Computed values

compound, symmetry, system, method, remark, result
RbSrCl3, Pnma, -, r2SCAN+rVV10, without LO-TO splitting, highest phonon wavenumber at q = 0 (without LO–TO splitting) 240 cm^-1
TiGa2ZnN4, "P3m1, No. 156", -, r2SCAN meta-GGA, -, calculated energy band gap 1.33 eV
ordered Ge0.5Si2.5P2, "Imm2, No. 44", -, "r2SCAN, averaged at 300 K", -, direction-averaged hole mass 0.31 m_0
Hg2P2Se6, "R-3, No. 148", -, "derived from a calculation of effective masses (r2SCAN on HSE06+D3's structure, without spin-orbit coupling)", -, average in-plane electron effective mass (r2SCAN) 0.13 m_0
GdNiH3, Cmcm, -, r2SCAN meta-GGA, -, maximum atomic magnetic moment μ_max 6.90 Bohr magnetons; magnetization 1.92 T; magnitude of the spin polarization at the Fermi level 1 %; energy of the lowest non-ferromagnetic order relative to the ferromagnetic state 15 meV per magnetic atom
dolomite-type BaTiB2O6, -, -, r2SCAN meta-GGA, -, maximum zone-center phonon frequency without the nonanalytic correction 1233 cm^-1; position of the strongest Raman peak between 120 and 400 cm⁻¹ 376 cm^-1; Raman efficiency of the most intense line between 120 and 400 cm⁻¹ 200.1 10⁻⁹ per cm and steradian; Raman efficiency summed over all non-longitudinal modes between 120 and 400 cm⁻¹ 391.2 10⁻⁹ per cm and steradian; area of the dominant Raman band in the 120–400 cm⁻¹ window normalised to the whole-spectrum area 27 %
Ta4CdMg7O18, "P3, No. 143", -, r2SCAN+rVV10, -, formation enthalpy -3.02 eV per atom
Ti2CCl2, P-3m1, -, r2SCAN meta-GGA, -, density ρ 3.70 g/cc; ΔE vs. competing phases -96 meV/atom; cohesive energy 5.52 eV per atom; density of states at the Fermi level 0.31 per eV per atom
Heusler InAg2Li, -, -, r2SCAN meta-GGA, -, density ρ 7.90 g/cc; ΔE vs. competing phases -13 meV/atom; cohesive energy 2.65 eV per atom; density of states at the Fermi level 0.27 per eV per atom
WO2F2, "Cmcm, No. 63", -, r2SCAN+rVV10, -, density ρ 6.78 g/cc; ΔE vs. competing phases -19 meV/atom; cohesive energy 5.81 eV per atom
HfSb2SeS4, C2/m, no spin, r2SCAN+rVV10, -, V/N 24.2 Å^3/atom
PbP, "P-3m1, No. 164", -, DFT-LDA, -, density ρ 7.25 g/cc; density of states at the Fermi level 0.06 per eV per atom